{"compound": "3C-SiC", "system": "P–P complex (P_{Si}–P_{Si})", "method": "HSE06 hybrid DFT", "net spin moment (charge +2) [μB]": 0}
{"compound": "ordered Hf₀.₇₅Zr₀.₂₅O₂", "space_group": "#2", "system": "Hf interstitial (Hfᵢ)", "method": "r2SCAN with HSE06 band edges", "transition level above valence band (+1/0) [eV]": 4.37, "transition level below conduction band (+1/0) [eV]": 1.14, "transition level above valence band (0/-1) [eV]": 5.01, "transition level below conduction band (0/-1) [eV]": 0.50, "transition level above valence band (-1/-2) [eV]": 5.10, "transition level below conduction band (-1/-2) [eV]": 0.41}
{"compound": "BiSe₂", "space_group": "#12", "system": "F dopant on a Se site (F_{Se}), Wyckoff position 4i (0.35, 0, 0.39)", "method": "r2SCAN+rVV10 with HSE06 band edges", "transition level above valence band (+1/0) [eV]": 1.03, "transition level below conduction band (+1/0) [eV]": 0.00}
{"compound": "Mg2In2Se5", "space_group": "P-3m1", "system": "Se vacancy, site 1a at 0 0 0", "method": "r2SCAN+rVV10 with HSE06 band edges", "remark": "further charges may be stable", "transition level above valence band (+2/+1) [eV]": 1.39, "transition level below conduction band (+2/+1) [eV]": 0.06, "transition level above valence band (+1/0) [eV]": 1.43, "transition level below conduction band (+1/0) [eV]": 0.01}
{"compound": "SiSe2", "space_group": "P21/c", "system": "Si vacancy, site 4e at 0.36 0.2 0.36, in the growth that favours it most", "method": "r2SCAN+rVV10 with HSE06 band edges", "remark": "further charges may be stable", "formation energy with Fermi level in mid gap [eV]": 1.89}
{"compound": "Ba₆Pt₂As", "space_group": "#12", "method": "r2SCAN+rVV10", "states at Fermi level with spin-orbit coupling [per eV per atom]": 0.46}
{"compound": "bulk 2H-MoS₂", "system": "Cᵢ diffusion, neutral charge state", "method": "RPA+ on HSE06's orbitals", "remark": "The program warned of gap_may_close; this method missed its lab check", "migration barrier (within the (0 0 1) plane) [eV]": 2.07}
{"compound": "Cu(OH)F(010)", "space_group": "#14", "system": "outermost layer CuF, subsurface OH, from the bulk band edges", "method": "HSE06 hybrid DFT", "ionization energy [eV]": 7.7}